- Al16Co7Ti6 [Fm-3m], Rh_{Co} center (site 1 of 2), 1 in 7: HLE17 N(E) within ~0.4 eV of EF 0.718 states/eV per atom
- Hf4ZrC2N3 [C2/m], (110) surface, 9.1 Å film: HSE06 N(E) within ~0.2 eV of EF 0.233 states/eV per atom
- ZnRh2Mg2 [P4/mbm], neutral Mg_{Zn} center, 40-atom cell: r²SCAN mean outward displacement of first-shell atoms from the defect site 0.058 Å, max. displacement of host atoms 0.059 Å
- Ni3Cu7 [C2/m]: LDA (remark: doubtful: it includes the strain energy of another functional's geometry) formation energy 0.04 eV atom⁻¹